the monoclinic HfWO4 (100) surface (P2_1, no. 4) (14.9 Å thin film) was studied in PBE, where its ionization potential (IP) equals 4.42 eV.

the wurtzite aluminium phosphide (11-20) surface (11.7 Å thin film) was studied in PBE+rVV10L (remark: doubtful: it includes the strain energy of another functional's geometry), where its surface energy equals 0.96 J m-2.

Within PBEsol, monoclinic Au4Ag (C2/m, no. 12) is found to have a calculated band gap Eg of 0.00 eV.

Within r²SCAN+rVV10, Sn2S3Se (Pm) is found to have a calculated minimum direct band gap of 1.376 eV.

A neutral Se vacancy (V_Se) (site 2 of 2) in tetragonal ordered CdSe0.5S0.5 (P-4m2, no. 115) (24-atom cell, μi = μi(pure element)) was studied in MACE-MPA-0 (machine-learned potential), where its ΔEf equals 2.51 eV.

Within PBE, a (110) film of NiPd (~8 Å thick ({100} of the parent cubic lattice), outermost Ni replaced by Au) is found to have a density of electronic states g(E) within roughly 0.2 eV on either side of the Fermi level of 1.347 states/eV per atom, a spin polarization near the Fermi level of -62.66 % and a largest on-site spin moment of 0.839 Bohr magnetons.

N substituting for O in CuBiOTe (P4/nmm) (1 in 8) was studied in PBE, where its density of electronic states g(E) within roughly 0.4 eV on either side of the Fermi level equals 0.176 states/eV per atom.

In4AsPSb2 (Pm) was studied in MS2 (remark: doubtful: it includes the strain energy of another functional's geometry), where its E_mix (ref. In2AsSb and In2PSb, both Pmn21) equals 1.202 meV per atom.

Within PBE+D3(BJ), a sheet of NbNBr (P3m1) (3 layers) (remark: doubtful) is found to have a work function Φ of 4.67 eV.

Within PBEsol, a sheet of Bi5SbSe9 (remark: doubtful: the cell and its end members may not have kept one structure) is found to have a ΔE_mix vs. isostructural 2D Sb2Se3 and 2D Bi2Se3 of -0.476 meV per atom.

The (001) surface of GeSi2 (C2/m) (19.2 Å film, hydrogen-capped) was studied in vdW-DF-cx (remark: doubtful: it includes the strain energy of another functional's geometry), where its surface energy referenced to the bulk and molecular H2 equals 0.296 J m-2.

Within r²SCAN, Ga substituting for Sn in SnSi3C4 (P-43m) (1 in 4) is found to have a calculated largest spacing between adjacent energy levels near the Fermi level of 2.034 eV and a calculated occupied-unoccupied gap of 0.000 eV.

Within r²SCAN, a neutral Se vacancy (V_Se) (site 1 of 4) in trigonal Hf3TiS4Se4 (P3m1, no. 156) (48-atom cell, μi = μi(pure element)) (remark: doubtful: it includes the strain energy of another functional's geometry) is found to have a ΔEf of 3.63 eV.

Within HSE06, a sheet of trigonal Ge2SbAlSe5 (P3m1, no. 156) (1 layer thick) is found to have a calculated band gap Eg of 0.98 eV.

C incorporated on the B sublattice (C_B) in tetragonal LaRu2Al2B (P4/mmm, no. 123) (25% C doping) was studied in LDA, where its density of electronic states g(E) within roughly 0.4 eV on either side of the Fermi level equals 0.396 states/eV per atom.

Within r²SCAN, N substituting for C in Ti3C2F (P-4m2) (12.5% N) is found to have a density of electronic states g(E) within roughly 0.4 eV on either side of the Fermi level of 0.644 states/eV per atom.

Within PBEsol, ellisite (Tl3AsS3) (R3m) is found to have a calculated band gap Eg of 1.14 eV.

Mg incorporated on the Zn sublattice (Mg_Zn) in trigonal SrZn2Sb2 (P-3m1, no. 164) (1 in every 12 substituted) was studied in PBE, where its unit-cell edge length a equals 4.581 Å, its unit-cell edge length c equals 7.757 Å, its doped-site bond distance d_avg, averaged over the 4 nearest neighbours equals 2.839 Å and its change in average atomic volume equals 0.789 %.

Within PET-OMAD-S (machine-learned potential), B incorporated on the C sublattice (B_C) (site 3 of 5) in triclinic Si6C5Ge (P1, no. 1) (1 in every 10 substituted) is found to have an energy of substitution of 0.39 eV.

the tetragonal Co2HfSi2 (100) surface (I4/mmm, no. 139) (5.5 Å thin film) was studied in PBE, where its work function Φ equals 4.52 eV.

TaNbC (P3m1) was studied in MACE-MPA-0 (machine-learned potential), where its bulk modulus B equals 259 GPa.

Within PBE, a (0001) film of elemental silver (approx. thickness 10 Å, In instead of the outermost Ag) (remark: doubtful) is found to have a work function Φ of 3.56 eV.

Within PBEsol, cubic molybdenum monocarbide (F-43m, no. 216) is found to have a density of electronic states g(E) within roughly 0.4 eV on either side of the Fermi level of 0.680 states/eV per atom.

Ta substituting for Ru in KLaRu2O6 (Amm2) (1 in 6) was studied in PBEsol (remark: doubtful), where its energy of substitution equals -6.28 eV.